Computed values

Compound; Symmetry; Theory; Result; expt.
Se13 Ta10 Te5; Cm; r²SCAN+rVV10; "density 9.19 g/cm³; energy above competing phases 69 meV/atom; cohesive energy 5.40 eV/atom; states at Fermi level 0.19 per eV per atom"; -
Cs1 F2 Ga1 O1; Pbcm; r2SCAN; "density 4.40 g/cm³; energy above competing phases 91 meV/atom; cohesive energy 4.26 eV/atom"; -
B3 V1; C2/m; r2SCAN; "density 4.60 g/cm³; energy above competing phases 72 meV/atom; cohesive energy 6.32 eV/atom; states at Fermi level 0.34 per eV per atom"; -
magnesium fluoride; P-31m; r2SCAN; "density 3.23 g/cm³; energy above competing phases 40 meV/atom; cohesive energy 4.95 eV/atom"; MgF2 (P42/mnm): density 3.18 g/cm³ (Irtran-1), cohesive energy 4.91 eV per atom (heats of formation)
B1 Ga1 O4 Zn1; Pnma; r2SCAN; "density 5.25 g/cm³; energy above competing phases 52 meV/atom; cohesive energy 5.26 eV/atom"; -
Nb10ZnAl4; P2/m; r2SCAN; "density 7.19 g/cm³; energy above competing phases 21 meV/atom; cohesive energy 5.64 eV/atom; states at Fermi level 0.68 per eV per atom"; -
Cd3 Cl1 H1 Hg2 O5; C2/m; r²SCAN+rVV10; "density 7.76 g/cm³; energy above competing phases 33 meV/atom; cohesive energy 2.95 eV/atom"; -
YCuMg3S5; C2/m; r2SCAN; "density 3.52 g/cm³; energy above competing phases 43 meV/atom; cohesive energy 4.40 eV/atom"; -
Co1 O56 P6 Pb21 V7; R3; r²SCAN+rVV10; "density 7.53 g/cm³; energy above competing phases 27 meV/atom"; -
Al2 Co2 La1; P4/nmm; r2SCAN; "density 6.09 g/cm³; cohesive energy 4.47 eV/atom"; -
Mg8Hg3Al2Se12S2; P-4m2; r²SCAN+rVV10; "density 4.43 g/cm³; energy above competing phases 100 meV/atom; cohesive energy 3.38 eV/atom"; -
ZrPtIn; P-62c; r2SCAN; "density 11.38 g/cm³; energy above competing phases -28 meV/atom; cohesive energy 5.52 eV/atom; states at Fermi level 0.35 per eV per atom"; -
Ga2 Ru2 Th1; Fddd; r2SCAN; "density 10.15 g/cm³; energy above competing phases -21 meV/atom; states at Fermi level 0.31 per eV per atom"; -
Mg4 O14 W3; C2/c; r²SCAN+U; "density 6.19 g/cm³; energy above competing phases 102 meV/atom"; -
TaW4; I4/mmm; r2SCAN; "density 18.71 g/cm³; energy above competing phases 0 meV/atom; cohesive energy 8.05 eV/atom; states at Fermi level 0.30 per eV per atom"; -
Al3NbN4; P63/mmc; r2SCAN; "density 5.39 g/cm³; energy above competing phases 130 meV/atom; cohesive energy 5.97 eV/atom"; -
Cu11 Mg4 Po4 Sb1 Sn4 Te16; I-42m; r²SCAN+rVV10; "density 5.97 g/cm³; energy above competing phases 57 meV/atom; cohesive energy 3.23 eV/atom; states at Fermi level 0.07 per eV per atom"; -
In1 Li2; P6/mmm; r2SCAN; "density 3.87 g/cm³; energy above competing phases 25 meV/atom; cohesive energy 2.18 eV/atom; states at Fermi level 0.27 per eV per atom"; -
Ca6 K1 O8; P21/c; r²SCAN+U; "density 3.21 g/cm³; energy above competing phases 56 meV/atom; states at Fermi level 0.09 per eV per atom"; -
1T-chromium diselenide; -; r2SCAN; "density 5.57 g/cm³; energy above competing phases 53 meV/atom; cohesive energy 3.49 eV/atom; states at Fermi level 0.51 per eV per atom"; -
L10 PtCd; -; r2SCAN; "density 15.00 g/cm³; energy above competing phases -56 meV/atom; cohesive energy 3.78 eV/atom; states at Fermi level 0.26 per eV per atom"; -
C2 Sn2 Ta3; P63/mmc; r2SCAN; "density 11.18 g/cm³; energy above competing phases 148 meV/atom; cohesive energy 6.88 eV/atom; states at Fermi level 0.33 per eV per atom"; -
Ag2 Sb1 Y4; I-42d; r²SCAN+rVV10; "density 6.18 g/cm³; energy above competing phases 129 meV/atom; cohesive energy 4.27 eV/atom; states at Fermi level 0.97 per eV per atom"; -
B3 W2; P-3m1; r2SCAN; "density 12.95 g/cm³; energy above competing phases 67 meV/atom; cohesive energy 7.21 eV/atom; states at Fermi level 0.25 per eV per atom"; -
CsSc4GeS4; R-3m; r2SCAN; "density 3.95 g/cm³; energy above competing phases 28 meV/atom; cohesive energy 5.07 eV/atom; states at Fermi level 0.30 per eV per atom"; -
NdMg2SbO6; R-3; r2SCAN; "density 5.16 g/cm³; energy above competing phases 60 meV/atom"; -
Au1 Ga1 O5 Sc2; P-6m2; r2SCAN; "density 6.55 g/cm³; energy above competing phases 16 meV/atom; cohesive energy 5.87 eV/atom"; -
Na2Si25C24H15I; P1; r2SCAN; "density 2.36 g/cm³; energy above competing phases 42 meV/atom; cohesive energy 5.30 eV/atom"; -
germanium dioxide; Pbca; r2SCAN; "density 5.96 g/cm³; cohesive energy 4.90 eV/atom"; GeO2 (phase not stated): density 4.228 g/cm³ (given as specific gravity), cohesive energy 340.9 kcal/mol (atomization energy per formula unit)
Li2 O6 Pb1 Te1; R-3; r²SCAN+rVV10; "density 6.28 g/cm³; energy above competing phases 39 meV/atom; cohesive energy 4.06 eV/atom"; -
As2 Cd1 N2 Th2 Zn1; Pccm; r²SCAN+rVV10; "density 8.75 g/cm³; energy above competing phases 5 meV/atom; cohesive energy 5.23 eV/atom"; -
Ac2 Hf1 Mg1 Te6; P21/c; r²SCAN+rVV10; "density 7.17 g/cm³; energy above competing phases 15 meV/atom; cohesive energy 4.57 eV/atom"; -